DFT results

NaBa5GeBiO2 (space group Pnnm) by HSE06 → atomic volume 30.4 Å3/atom
CaTiTeO6 (space group P312) by r2SCAN → magnetic moment 0.00 μB/atom
CdSiAsP (space group I212121) by r2SCAN+rVV10 → atomic volume 22.3 Å3/atom
Ti2Pr2O5S2 (space group I4/mmm) by r2SCAN → K_0 133 GPa
Li8PbCd4Sn3Te16 (space group Pm) by r2SCAN+rVV10 → K_0 27 GPa
Pt16Mg7Ca6 (space group Fm-3m) by r2SCAN → atomic volume 18.3 Å3/atom
TcMo3W5Sb (space group Cmcm) by r2SCAN+rVV10 → ρ 14.23 g/cm^3, formation energy ΔE_cp relative to the most competing phases 67 meV per atom, cohesive energy 6.90 eV atom⁻¹, density of states at the Fermi level 0.45 per eV per atom
Hf5Ca3C5O3 (space group P4/mmm) by r2SCAN → ρ 8.99 g/cm^3, formation energy ΔE_cp relative to the most competing phases 73 meV per atom, cohesive energy 7.10 eV atom⁻¹, density of states at the Fermi level 0.08 per eV per atom
TiMnFe2Ni4Sb4 (space group P-42m) by r2SCAN → E_form -0.29 eV atom⁻¹
Y4Te4I (space group I4/m), compare: mixture by LDA against the same mixture relaxed again → LDA energy relative to the mixture of competing phases 36 meV per atom
Sc2MgO4 (space group Fd-3m) by DD-r2SCANH → calculated band gap 7.06 eV
AlInP2(110) surface (space group I-42d) by r2SCAN+rVV10 → valence band maximum below the vacuum level 5.76 eV
Ni2V3Si(210) surface (space group Fd-3m), ISPIN = 1 by PBEsol → specific surface energy 2.57 J m-2
PbGe51(111) surface (space group P1) by r2SCAN (remark: may be polar) → specific surface energy 1.02 J m-2
YCu3Al4O12 (space group Im-3), (100) surface by r2SCAN → valence band maximum below the vacuum level 5.64 eV
AlMnCaO4 (space group Pnma) by r2SCAN+U → magnetic moment 0.00 μB/atom